DFT results

When CaPdCl4 [I4/mcm] is calculated with PBEsol, the volume is 22.6 Å³/atom.